Simulation summary

gas-phase dissociation MoO(acac)2⁺ → Mo(acac)2 + O⁺, acac: acetylacetonato
functional: ωB97M-V//ωB97X-D3(BJ)
remark: not checked against measurements; far from the other functionals
D(0 K): 14.17 eV

FeF2(CO)2 + CO⁺ product channel in the gas-phase dissociation of FeF2(CO)3⁺
functional: ωB97M-V//ωB97X-D3(BJ)
remark: not checked against measurements; a ground state's spin is unsure
D(0 K): 5.58 eV

gas-phase dissociation IrCp(CO)(NH3)⁺ → Ir(CO)(NH3)⁺ + Cp
functional: ωB97M-V//ωB97X-D3(BJ)
remark: not checked against measurements
D(0 K): 4.28 eV

gas-phase dissociation TaCl3(NEtMe)⁻ → TaCl3 + NEtMe⁻
functional: ωB97M-V//ωB97X-D3(BJ)
remark: not checked against measurements; a ground state's spin is unsure; spin-contaminated
D(0 K): 4.29 eV

gas-phase dissociation Ni(CO)3(CNMe)⁺ → Ni(CO)3 + CNMe⁺, CNMe: methyl isocyanide
functional: ωB97M-V//ωB97X-D3(BJ)
remark: not checked against measurements; far from the other functionals; the double hybrid and the other functionals disagree
D(0 K): 5.71 eV